First-principles data

Task: estimate the DFT (r2SCAN) result for the (111) surface of B19 WIr [Pmma].
Answer: specific surface energy 3.22 J/m^2

Task: estimate the r²SCAN+rVV10 result for CsInO2 [Pbca].
Answer: enthalpy of formation -1.73 eV per atom

Task: estimate the DFT (r2SCAN) result for SrHg3Ti4O12 [C2/m].
Answer: ρ 6.45 g/cm^3, energy relative to competing phases 71 meV per atom and cohesive energy 5.21 eV per atom

Q: What does DFT (r2SCAN) give for Ge$_{2}$As$_{2}$S$_{7}$ [Pba2, No. 32]?
A: The enthalpy of formation is -0.28 eV per atom.

Task: estimate the DFT (r2SCAN) result for La$_{2}$Zr$_{3}$O$_{9}$ [P$\bar{1}$, No. 2].
Answer: ε$_{∞}$ 4.66, min. optical phonon freq. (Γ point) 85 cm-1, highest Γ-point phonon frequency including LO–TO splitting 742 cm-1 and mean polar phonon frequency 199 cm-1

Q: What does r²SCAN+rVV10 give for Heusler Ru$_{2}$TiSn?
A: The theoretical E$_{g}$ is 0.15 eV.

Task: estimate the hybrid DFT (HSE06) result for PbSe$_{4}$ [P2$_{1}$2$_{1}$2$_{1}$, No. 19].
Answer: theoretical smallest valence-to-conduction band separation at the same k-point 1.49 eV and theoretical band gap including spin-orbit coupling 1.20 eV

Task: estimate the hybrid DFT (HSE06) result for Cs2ZnSF2 [Pnma].
Answer: volume per atom 26.1 Å3/atom